Computed values

According to EAM (force field), Al4CoNi2 in R-3m (remark: without LO-TO splitting) has an ω_max(Γ) of 265 cm-1. According to PET-OMat-S (machine-learned potential), FeCo4Al5 in P4/mmm (remark: without LO-TO splitting) has an ω_max(Γ) of 399 cm-1.